Cr2PI (Pmn2_1), uniaxially strained by -1% along [001] by LDA → density of states within about 0.2 eV of the Fermi level 0.668 states/eV per atom, largest spin moment on one atom 3.413 μB
CuIn2Te4 (I-4), under biaxial strain of -1% in the (100) plane by SCAN → density of states within about 0.2 eV of the Fermi level 0.496 states/eV per atom
Ge3Si2C3 (Pm), (100) in-plane biaxial strain of +2.4%, no out-of-plane cell relaxation by PBEsol → density of states within about 0.2 eV of the Fermi level 0.050 states/eV per atom, mean in-plane stress, positive in tension 6.949 GPa
MnFe2 (P-3m1), -1.5% biaxial strain in the (0001) plane by PBEsol → density of states within about 0.2 eV of the Fermi level 1.526 states/eV per atom, mean Fermi velocity 3.113 10⁵ m/s
CrN (P-6m2), lattice parameters set to WN values by PBEsol → density of states within about 0.2 eV of the Fermi level 0.917 states/eV per atom, mean Fermi velocity 2.705 10⁵ m/s, spin polarisation near the Fermi level -1.89 %, largest spin moment on one atom 0.345 μB; vs experiment: unstrained CrN (phase not stated): ordered moment 2.36 μB (for Cr, 4.2 K, low-temperature distorted phase, neutron diffraction)
Pb2ZrNbO6 (P4/mmm), at 10 GPa by LDA → density of states within about 0.2 eV of the Fermi level 0.336 states/eV per atom
VH2 (Fm-3m), lattice parameters set to TiH2 values by PBEsol → density of states within about 0.2 eV of the Fermi level 0.572 states/eV per atom, mean Fermi velocity 3.015 10⁵ m/s, largest spin moment on one atom 0.000 μB
MoPt2-type VPt2, under biaxial strain of -1.2% in the (100) plane by PBE → density of states within about 0.2 eV of the Fermi level 0.734 states/eV per atom, mean Fermi velocity 4.302 10⁵ m/s, energy relative to the unstrained cell 6.618 meV/atom, mean in-plane stress, positive in tension -6.029 GPa